First-principles data

MACE-MPA-0 (machine-learned potential) predicts that ordered CsSnCl1.5Br1.5 (space group #115) (remark: without LO-TO splitting) has a highest zone-center phonon frequency of 211 cm⁻¹.
GFN1-xTB (tight binding) gives ordered ZrW0.5Mo0.5S4 (space group #156) (remark: doubtful: it relaxed to a cell whose proportions differ from the given one's by over 8%; without LO-TO splitting) a highest zone-center phonon frequency of 392 cm⁻¹.
GGA-PBE gives ordered Hf0.5Ti0.5O2 (space group #119) ((001)-plane biaxial strain: +1.5%, cell clamped out of plane) (remark: without LO-TO splitting) a highest zone-center phonon frequency of 616 cm⁻¹.
PET-OMat-S (machine-learned potential) predicts that Al6Cu2Mo2Ta (space group #8) (remark: without LO-TO splitting) has a highest zone-center phonon frequency of 361 cm⁻¹.
r²SCAN predicts that a sheet of PtSe2 (+1.5% biaxial strain in its plane) (remark: without LO-TO splitting) has a highest zone-center phonon frequency of 229 cm⁻¹.
PET-OMat-S (machine-learned potential) gives a sheet of NbS2 (+2% biaxial strain in its plane) (remark: without LO-TO splitting) a highest zone-center phonon frequency of 354 cm⁻¹.
MACE-MPA-0 (machine-learned potential) gives Hf2SnPb3O9 (space group #123) (remark: without LO-TO splitting) a highest zone-center phonon frequency of 731 cm⁻¹.
CHGNet 0.3.0 (machine-learned potential) predicts that Hf2TiNbO8 (space group P2) (remark: without LO-TO splitting) has a highest zone-center phonon frequency of 665 cm⁻¹.